DFT results

Compound  Symmetry  Case  Theory  Remark  Result
tetragonal MoPtAl2  P4/mmm  -  DFT (r2SCAN)  -  mean atomic volume 15 Å³/atom
orthorhombic ScGaAlN3  Imm2  pressure: 2.5 GPa  DD-r²SCANH  -  calculated lowest direct bandgap 3.647 eV
tetragonal AgPbSeF  P4/nmm  biaxially strained by -1.5% in the (001) plane  N12  -  wavenumber of the lowest-lying optical phonon at the Brillouin zone centre (negative if imaginary) 40.38 cm^-1; mean electronic dielectric constant ε∞ 9.981; orientationally averaged refractive index in the long-wavelength limit 3.159
La8Se11S  Pm  -  hybrid DFT (HSE06)  -  S–neighbour distance averaged over the 5 closest atoms 3.027 angstrom; Se–neighbour distance averaged over the 5 closest atoms 3.097 angstrom
cubic Ba2TiMnO6  Fm-3m  at the lattice parameters of Ba2ZrMnO6  hybrid DFT (HSE06)  without LO-TO splitting  highest optical phonon frequency at Γ 644 cm^-1
A15 Ti3Ir  Pm-3n  -  r²SCAN+D3(BJ)-ATM  -  D(E) averaged from about 0.2 eV below to about 0.2 eV above EF 1.238 states/eV per atom
Pt3Ni2  C2/m  on the lattice of Rh3Ni2  DFT (r2SCAN)  -  average nearest-neighbor distance ⟨dNN⟩ 2.547 angstrom; average Pt-site bond length (12 nearest neighbors) 2.610 angstrom
rhombohedral Ni5Pd  R32  -  DFT (r2SCAN)  -  mean atomic volume 11 Å³/atom
Au2InPdSb2  R3m  -  hybrid DFT (HSE06)  -  E_f -0.1 eV atom⁻¹
hexagonal Hf6PtAl2  P-62m  pressure: 6 GPa  DFT (PBEsol)  -  wavenumber of the lowest-lying optical phonon at the Brillouin zone centre (negative if imaginary) 84.52 cm^-1
Mg2Sn2P3As  C2  +1.5% biaxial strain in the (001) plane  HISS  without LO-TO splitting  highest optical phonon frequency at Γ 362 cm^-1
rhombohedral Cu3VSSe3  R3m  -  hybrid DFT (HSE06)  -  mean atomic volume 22 Å³/atom
beta-V2O5  P21/m  +2.4% uniaxial strain along [100]  DFT-LDA  -  elastic strain energy 3.423 meV/atom; axial stress under uniaxial loading (tensile positive) 4.464 GPa
Pt3Cu2  R-3m  at 4 GPa  PET-OMat-S (machine-learned potential)  -  wavenumber of the lowest-lying optical phonon at the Brillouin zone centre (negative if imaginary) 42.78 cm^-1
orthorhombic HfSH2  Pmn21  -  TPSS  doubtful: it includes the strain energy of another functional's geometry  E_f -0.9 eV atom⁻¹
tetragonal Ca2AgAl7  P-4m2  -  DFT (PBEsol)  -  K0 64 GPa
tetragonal Pt6Zn2N  P4/mmm  -  SevenNet-0 (machine-learned potential)  doubtful: it relaxed to a cell whose proportions differ from the given one's by over 8%  C44 15.51 GPa; polycrystalline Poisson's ratio ν (Hill average) 0.410; longitudinal wave speed cL in a polycrystal 4.512 km s⁻¹; polycrystalline transverse sound velocity 1.765 km s⁻¹; θD from the mean sound velocity 246.8 K
trigonal CaLuNi2As2  P-3m1  -  PET-OMat-S (machine-learned potential)  -  E_f -0.9 eV atom⁻¹
ZrNbSb  I4/mmm  -  DFT (r2SCAN)  -  wavenumber of the lowest-lying optical phonon at the Brillouin zone centre (negative if imaginary) 88.92 cm^-1
rhombohedral ordered Cd0.6Zn0.4Te  R3m  uniaxial [11-20] strain of +1.5%  DFT (r2SCAN)  -  mean atomic volume 33 Å³/atom
CdHgSeTe  I212121  -  DFT (PBEsol)  -  wavenumber of the lowest-lying optical phonon at the Brillouin zone centre (negative if imaginary) 21.73 cm^-1; mean phonon thermal conductivity κph at a temperature of 300 K 0.865 W/mK; mean phonon thermal conductivity κph at 300 K, excluding phonon-isotope scattering 0.867 W/mK
cubic TiV4W  F-43m  biaxially strained by +2% in the (001) plane  DFT (r2SCAN)  without LO-TO splitting  highest optical phonon frequency at Γ 378 cm^-1
B20 PtAl  -  -  DFT-LDA  -  mean atomic volume 14 Å³/atom
tetragonal ordered Cd0.6Hg0.4Se  I-4m2  uniaxial [100] strain of -2%  DFT (PBEsol)  -  elastic strain energy 1.522 meV/atom; axial stress under uniaxial loading (tensile positive) -0.860 GPa